Calculated properties

Calculations on B₂NP (R3m) (-0.75% biaxial strain in the (0001) plane) with HISS yield a calculated electronic band gap of 1.21 eV. Calculations on Ba₂ScSnO₆ (Fm3̄m) with DFT (PBEsol) yield a volume of 14.2 A^3/atom. Calculations on HfNiAg (I4mm) with PET-OMat-S (machine-learned potential) yield a wavenumber of the lowest-lying optical phonon at the Brillouin zone centre (negative if imaginary) of 133.3 cm⁻¹. With MGGAC, we obtain for SnNBr (P4/nmm) (remark: doubtful) an electronic density of states near the Fermi level (within about 0.2 eV) of 0.350 states/eV per atom.